DFT results

crystal	system	theory	shortest Re-Re distance within the cluster [Å]	shortest distance to a surface W atom [Å]	net Bader charge on the cluster [e]	net Hirshfeld spin moment on the cluster [μB]	adhesion energy against the free cluster frozen in this shape (positive if bound) [eV]
Re_3 cluster on the clean W-terminated WC(0001) surface	most stable three-dimensional or standing geometry	r2SCAN+rVV10	2.34	2.42	-0.77	0.8	10.26